1. La-substituted polar orthorhombic ZrO2 with La on 6.25% of cation sites, having compensating vacancies on 1.56% and uncompensated vacancies on 1.56% of its O sites, stress-free, one Zr30La2O62 SQS, homogeneous ferroelectric reversal along the tetragonal-mediated path: DFT (r2SCAN) (remark: not checked against measurements; an electronic state is unsure) ΔEsw (switching barrier) 48.8 meV per formula unit, reaction energy of polarization switching, E_final − E_initial, without dopant rearrangement 44.7 meV per formula unit, Ps = ΔP/2 along the c axis 39.7 μC cm⁻²
2. polar orthorhombic (Pca21) ZrO2 with Gd on 6.25% of the cation sites and compensating vacancies on 1.56% of the O sites, (001) film at +1% biaxial strain, one quasi-random Zr30Gd2O63 cell, lowest unconstrained path found for polarization reversal in 32 formula units: HSE06 on r²SCAN+rVV10 geometries (remark: not checked against measurements) ΔEsw (switching barrier) 17.0 meV per formula unit
3. vacancy-compensated, anion-doped Pca2₁ Hf0.5Zr0.5O2 with N on 3.12% of anion sites and 1.56% of O sites empty, no applied stress, Hf16Zr16O61N2 quasirandom supercell (one configuration), homogeneous reversal via polar-spacer layer interchange: DFT (r2SCAN) (remark: not checked against measurements) ΔEsw (switching barrier) 63.5 meV per formula unit, reaction energy of polarization switching, E_final − E_initial, without dopant rearrangement 33.6 meV per formula unit, Ps = ΔP/2 along the c axis 49.6 μC cm⁻²
4. polar orthorhombic (Pca21) HfO2 with Zr on 75% of the cation sites, with the dopants filling adjacent cation planes in turn, normal to the polar phase's a axis, stress-free, Zr24Hf8O64 cell, uniform polarization reversal with oxygen crossing the cation planes, through Pbcm: DFT (r2SCAN) (remark: not checked against measurements) ΔEsw (switching barrier) 151.8 meV per formula unit, reaction energy of polarization switching, E_final − E_initial, without dopant rearrangement 0.0 meV per formula unit, Ps = ΔP/2 along the c axis 68.0 μC cm⁻²
5. polar orthorhombic Hf0.5Zr0.5O2 whose cation sites are 6.25% Y and 6.25% Ga, with 3.12% of the O sites vacant to compensate, stress-free, one Hf14Zr14Y2Ga2O62 SQS, homogeneous ferroelectric reversal along the tetragonal-mediated path: HSE06 on r²SCAN+rVV10 geometries (remark: not checked against measurements; the tetragonal structure is distorted) ΔEsw (switching barrier) 40.2 meV per formula unit
6. wurtzite Al0.75Sc0.25N with Ga on 16.7% of the cation sites, (0001) film at -3% biaxial strain, one quasi-random Al28Sc12Ga8N48 cell, lowest unconstrained path found for polarization reversal in 48 formula units: r²SCAN+rVV10 (remark: not checked against measurements) ΔEsw (switching barrier) 94.5 meV per formula unit
7. polar orthorhombic (Pca21) Hf0.5Zr0.5O2 with Mg on 3.12% of the cation sites and compensating vacancies on 1.56% of the O sites, (001) film at +2% biaxial strain, one quasi-random Zr16Hf15MgO63 cell, lowest unconstrained path found for polarization reversal in 32 formula units: DFT (r2SCAN) (remark: not checked against measurements; the path passes a structure below both polar states; its saddle is one of uniform reversal) ΔEsw (switching barrier) 11.7 meV per formula unit
8. polar orthorhombic (Pca21) HfO2, (111) film at -1% biaxial strain, uniform polarization reversal through the tetragonal structure: DFT-LDA (remark: not checked against measurements) ΔEsw (switching barrier) 77.5 meV per formula unit, Ps = ΔP/2 along the c axis 58.8 μC cm⁻²
9. polar orthorhombic ZrO2 (space group 29) with cation-site Fe at 12.5% and compensating O vacancies on 3.12% of the O sublattice, zero pressure, single Zr28Fe4O62 SQS realization, uniform (no nucleation or domain walls) switching via Pbcm with through-plane O displacement past the cations: r²SCAN+rVV10 (remark: not checked against measurements; includes an atom's hop to another site; an electronic state is unsure) ΔEsw (switching barrier) 123.3 meV per formula unit, reaction energy of polarization switching, E_final − E_initial, without dopant rearrangement 23.0 meV per formula unit, Ps = ΔP/2 along the c axis 73.0 μC cm⁻²
10. polar Pca2₁ phase of ZrO2 with 12.5 cat.% Lu and 12.5 cat.% Nb, stress-free, one Zr24Lu4Nb4O64 SQS, homogeneous ferroelectric reversal along the tetragonal-mediated path: DFT (r2SCAN) (remark: not checked against measurements) ΔEsw (switching barrier) 29.7 meV per formula unit, reaction energy of polarization switching, E_final − E_initial, without dopant rearrangement -1.4 meV per formula unit, Ps = ΔP/2 along the c axis 51.1 μC cm⁻²
11. polar orthorhombic ZrO2 with Te substituting for 3.12% of the cations, zero pressure, single Zr31TeO64 SQS realization, uniform (no nucleation or domain walls) switching via Pbcm with through-plane O displacement past the cations: HSE06 on r²SCAN+rVV10 geometries (remark: not checked against measurements) ΔEsw (switching barrier) 168.5 meV per formula unit
12. polar Pca2₁ phase of HfO2 with 3.12 cat.% In and 3.12 cat.% Ta, zero pressure, single Hf30InTaO64 SQS realization, uniform (no nucleation or domain walls) switching via Pbcm with through-plane O displacement past the cations: HSE06 on r²SCAN+rVV10 geometries (remark: not checked against measurements) ΔEsw (switching barrier) 196.8 meV per formula unit
13. polar Pca2₁ phase of HfO2 with 6.25 cat.% La and 3.12 cat.% W, stress-free, one Hf29La2WO64 SQS, homogeneous ferroelectric reversal along the tetragonal-mediated path: HSE06 on r²SCAN+rVV10 geometries (remark: not checked against measurements) ΔEsw (switching barrier) 48.0 meV per formula unit
14. polar orthorhombic (Pca21) ZrO2 with Sc on 6.25% of the cation sites, compensating vacancies on 1.56% of the O sites and uncompensated vacancies on 1.56% of the O sites, stress-free, one quasi-random Zr30Sc2O62 cell, uniform polarization reversal with the polar and spacer layers swapping roles: DFT (r2SCAN) (remark: not checked against measurements) ΔEsw (switching barrier) 34.3 meV per formula unit, reaction energy of polarization switching, E_final − E_initial, without dopant rearrangement 9.4 meV per formula unit, Ps = ΔP/2 along the c axis 51.3 μC cm⁻²
15. wurtzite AlN doped with 8.33% Lu on the cation sites, (0001)-oriented film at +2% epitaxial strain, biaxial, one Al44Lu4N48 special quasirandom structure, uniform switching through the hexagonal layered (h-BN-type) phase: HSE06 on r²SCAN+rVV10 geometries (remark: not checked against measurements) ΔEsw (switching barrier) 263.3 meV per formula unit
16. polar orthorhombic (Pca21) ZrO2 with La on 6.25% of the cation sites, Si on 3.12% of the cation sites and compensating vacancies on 1.56% of the O sites, stress-free, one quasi-random Zr29La2SiO63 cell, uniform polarization reversal with oxygen crossing the cation planes, through Pbcm: DFT (PBEsol) (remark: not checked against measurements) ΔEsw (switching barrier) 120.4 meV per formula unit, reaction energy of polarization switching, E_final − E_initial, without dopant rearrangement 23.4 meV per formula unit, Ps = ΔP/2 along the c axis 73.6 μC cm⁻²
17. polar orthorhombic (Pca21) ZrO2 with In on 12.5% of the cation sites and Nb on 12.5% of the cation sites, stress-free, one quasi-random Zr24In4Nb4O64 cell, uniform polarization reversal with oxygen crossing the cation planes, through Pbcm: r²SCAN+rVV10 (remark: not checked against measurements) ΔEsw (switching barrier) 118.9 meV per formula unit, reaction energy of polarization switching, E_final − E_initial, without dopant rearrangement 2.4 meV per formula unit, Ps = ΔP/2 along the c axis 67.3 μC cm⁻²
18. wurtzite AlN with Zn on 6.25% of the cation sites and W on 2.08% of the cation sites, stress-free, one quasi-random Al44Zn3WN48 cell, lowest unconstrained path found for polarization reversal in 48 formula units: DFT (r2SCAN) (remark: not checked against measurements) ΔEsw (switching barrier) 73.5 meV per formula unit
19. polar orthorhombic ZrO2 (space group 29) with cation-site Mg at 3.12% and compensating O vacancies on 1.56% of the O sublattice, (111)-oriented film at 0% epitaxial strain, biaxial, one Zr31MgO63 special quasirandom structure, uniform switching through the Pbcm phase, oxygen ions passing through the cation planes: r²SCAN+rVV10 (remark: not checked against measurements) ΔEsw (switching barrier) 127.7 meV per formula unit, reaction energy of polarization switching, E_final − E_initial, without dopant rearrangement 0.0 meV per formula unit, Ps = ΔP/2 along the c axis 65.6 μC cm⁻², out-of-plane component of the spontaneous polarization (Ps) 38.3 μC cm⁻²
20. polar orthorhombic HfO2 (space group 29) with cation-site Co at 6.25% and compensating O vacancies on 3.12% of the O sublattice, zero pressure, single Hf30Co2O62 SQS realization, uniform (no nucleation or domain walls) switching via Pbcm with through-plane O displacement past the cations: HSE06 on r²SCAN+rVV10 geometries (remark: not checked against measurements) ΔEsw (switching barrier) 173.7 meV per formula unit
21. wurtzite GaN doped with 16.7% La on the cation sites, (0001) film, +1% biaxial strain, one Ga40La8N48 SQS, lowest-barrier unconstrained switching path found, 48 f.u.: DFT-LDA (remark: not checked against measurements) ΔEsw (switching barrier) 66.9 meV per formula unit
22. AlN (wurtzite), La content 8.33% of all cation sites, La in alternate (0001) layers only, Al44La4N48 cell at zero stress, most favorable ferroelectric switching path found without constraints in 48 formula units: DFT (r2SCAN) (remark: not checked against measurements) ΔEsw (switching barrier) 70.8 meV per formula unit
23. polar orthorhombic Hf0.5Zr0.5O2 with Sn substituting for 18.8% of the cations, stress-free, one Hf13Zr13Sn6O64 SQS, homogeneous ferroelectric reversal along the tetragonal-mediated path: DFT (r2SCAN) (remark: not checked against measurements) ΔEsw (switching barrier) 50.8 meV per formula unit, reaction energy of polarization switching, E_final − E_initial, without dopant rearrangement 2.3 meV per formula unit, Ps = ΔP/2 along the c axis 40.4 μC cm⁻²
24. polar orthorhombic ZrO2 (space group 29) with cation-site Sr at 3.12% and compensating O vacancies on 1.56% of the O sublattice, (111)-oriented film at -1% epitaxial strain, biaxial, one Zr31SrO63 special quasirandom structure, uniform switching through the t-phase: DFT (PBEsol) (remark: not checked against measurements) ΔEsw (switching barrier) 41.2 meV per formula unit, reaction energy of polarization switching, E_final − E_initial, without dopant rearrangement 27.8 meV per formula unit, Ps = ΔP/2 along the c axis 50.9 μC cm⁻²
25. Al-doped ferroelectric orthorhombic HfO2 (Pca2_1) with 12.5% of the cations substituted, the dopants clustered on neighboring sites and charge-compensating vacancies on 3.12% of the O sites, no applied stress, Hf28Al4O62 supercell, polarization reversed uniformly by way of the tetragonal phase: DFT (r2SCAN) (remark: not checked against measurements; the tetragonal structure is distorted) ΔEsw (switching barrier) 51.9 meV per formula unit, reaction energy of polarization switching, E_final − E_initial, without dopant rearrangement 39.8 meV per formula unit, Ps = ΔP/2 along the c axis 37.3 μC cm⁻²
26. polar orthorhombic HfO2 whose cation sites are 6.25% Y and 6.25% Sc, with 3.12% of the O sites vacant to compensate, zero pressure, single Hf28Y2Sc2O62 SQS realization, uniform (no nucleation or domain walls) switching via Pbcm with through-plane O displacement past the cations: DFT (PBEsol) (remark: not checked against measurements) ΔEsw (switching barrier) 165.9 meV per formula unit, reaction energy of polarization switching, E_final − E_initial, without dopant rearrangement -1.2 meV per formula unit, Ps = ΔP/2 along the c axis 69.4 μC cm⁻²
27. polar orthorhombic ZrO2 with Sn substituting for 3.12% of the cations, stress-free, one Zr31SnO64 SQS, homogeneous ferroelectric reversal along the tetragonal-mediated path: r²SCAN+rVV10 (remark: not checked against measurements) ΔEsw (switching barrier) 40.9 meV per formula unit, reaction energy of polarization switching, E_final − E_initial, without dopant rearrangement 0.0 meV per formula unit, Ps = ΔP/2 along the c axis 52.7 μC cm⁻²
28. polar orthorhombic HfO2 (space group 29) with cation-site Ba at 3.12% and compensating O vacancies on 1.56% of the O sublattice, (111) epitaxial film, biaxial strain of -1%, alloy modelled by one Hf31BaO63 SQS, spatially uniform switching where the spacer layers turn polar and the polar layers turn into spacers: DFT-LDA (remark: not checked against measurements; the saddle didn't fully converge) ΔEsw (switching barrier) 81.4 meV per formula unit
29. polar orthorhombic (Pca21) ZrO2 with Si on 6.25% of the cation sites, with the dopants filling adjacent cation planes in turn, normal to the polar phase's b axis, stress-free, Zr30Si2O64 cell, uniform polarization reversal with oxygen crossing the cation planes, through Pbcm: r²SCAN+rVV10 (remark: not checked against measurements) ΔEsw (switching barrier) 184.3 meV per formula unit, reaction energy of polarization switching, E_final − E_initial, without dopant rearrangement 0.0 meV per formula unit, Ps = ΔP/2 along the c axis 80.3 μC cm⁻²
30. polar orthorhombic ZrO2 with Sn substituting for 18.8% of the cations, zero pressure, single Zr26Sn6O64 SQS realization, uniform (no nucleation or domain walls) switching via Pbcm with through-plane O displacement past the cations: DFT-LDA (remark: not checked against measurements) ΔEsw (switching barrier) 127.1 meV per formula unit, reaction energy of polarization switching, E_final − E_initial, without dopant rearrangement 1.3 meV per formula unit, Ps = ΔP/2 along the c axis 71.4 μC cm⁻²
31. wurtzite AlN co-doped with Zn (25% of cation sites) and Ta (12.5% of cation sites), σ = 0, Al30Zn12Ta6N48 SQS (one configuration), lowest path found for P reversal of 48 f.u., no constraint on the path: r²SCAN+rVV10 (remark: not checked against measurements) ΔEsw (switching barrier) 71.6 meV per formula unit
32. polar Pca2₁ phase of ZrO2 with 6.25 cat.% In and 6.25 cat.% Ta, stress-free, one Zr28In2Ta2O64 SQS, homogeneous ferroelectric reversal along the tetragonal-mediated path: DFT-LDA (remark: not checked against measurements) ΔEsw (switching barrier) 40.0 meV per formula unit, reaction energy of polarization switching, E_final − E_initial, without dopant rearrangement -1.3 meV per formula unit, Ps = ΔP/2 along the c axis 56.2 μC cm⁻²